Calculated properties

When CaNb$_{2}$O$_{6}$ (space group C2/m) is calculated with r²SCAN, the energy above hull (E$_{hull}$) is 16 meV/atom, the energy of cohesion is 6.67 eV atom⁻¹ and the density ρ is 4.31 g cm⁻³. As measured, CaNb2O6 (fersmite, Pbcn) has a density of 4.79 g/cm³ (natural mineral, about 6 wt% rare-earth oxides and 2 wt% TiO2).